Calculated properties

compound	system	functional	remark	result
clean Pt(111) surface	O atom (in Cl3MoO; bonded to Mo) of the adsorbed product of the step MoOCl4 → MoOCl3* + Cl*, coverage 0.94 per nm²	PBEsol ΔSCF on r²SCAN+rVV10 geometries	its lab check passed, but had no case like this; the program warned about the relaxation's electronic state; the product may have lower forms	O 1s core-level binding energy relative to EF (calibrated against one experimental peak) 530.33 eV
bare β-Ga2O3(010)	surface O atom (bonded to 2 Ga, and to B of the adsorbate; 0.9 Å above the adsorbate-free surface's top heavy atom) beside reacted B2H6 (split into B2H5 (on O) and H (on Ga)), coverage 0.73 per nm²	PBEsol ΔSCF on r²SCAN+rVV10 geometries	its lab check passed, but had no case like this; the surface is metastable, as it has a lower form; other products may be lower	O 1s BE (vs. E_vac of the adsorbate-free surface, one-point calibration to experiment) 537.98 eV; binding energy offset of the oxygen 1s photoemission peak from the substrate's own peak 1.55 eV